r2SCAN meta-GGA run on silver perrhenate (AgReO4) [P-1, no. 2] finished: ΔE_f = -1.39 eV atom⁻¹; vs lab value: AgReO4 (I41/a): formation enthalpy -176 kcal/mol (298 K)
DFT (PBEsol) run on LiCa2Al [P4/mmm, no. 123] finished: volumetric mass density = 1.73 g cm⁻³, N(E_F) = 0.76 per eV per atom
r2SCAN meta-GGA run on TlCdAsTe3 [P3m1, no. 156] finished: ΔE_f = -0.23 eV atom⁻¹
r2SCAN meta-GGA run on CoNi3Be4 [Im-3m, no. 229] finished: r2SCAN electron-phonon resistivity at 300 K in the lowest-resistivity direction = 3.67 uOhm cm, r2SCAN electrical resistivity anisotropy ratio (max/min) = 1, electron-phonon resistivity at 77 K in the Ziman approximation = 0.24 uOhm cm, phonon-limited (1/ρ)(dρ/dT) at T = 300 K from r2SCAN = 0.46 % per K, r2SCAN Drude scattering time τ at 300 K = 50.0 fs, Drude plasma frequency calculated with r2SCAN = 5.17 eV